According to LAK, monoclinic SnGe₆Si (Pm) (remark: doubtful: it includes the strain energy of another functional's geometry) has an enthalpy of formation of 0.06 eV atom⁻¹.
According to PET-MAD-S 1.6 (machine-learned potential), tetragonal YPt₂InAs (P4/nmm) has an enthalpy of formation of -0.80 eV atom⁻¹.